First-principles data

When Cs2Ag2HgCl6 in R-3m is calculated with r2SCAN+rVV10, the electron effective mass for density of states calculations is 0.25 mₑ, the conduction band effective density of states Nc at room temperature is 3.2e+18 cm⁻³, the splitting between the lowest and second-lowest conduction bands is 2.88 eV, the hole effective mass is 1.8 mₑ, the hole DOS effective mass is 6.0 mₑ and the NV (300 K) is 3.7e+20 cm⁻³.